[PBEsol+DMFT] ordered Fe3Al0.25Ga0.75 (Imm2): calculated energy band gap = 0.00 eV
[DFT (PBEsol)] AuSnSb2 (Cmmm), (100) surface, film 11.8 angstroms in thickness: electronic DOS in a window of about ±0.2 eV centered on the Fermi energy = 0.501 states/eV per atom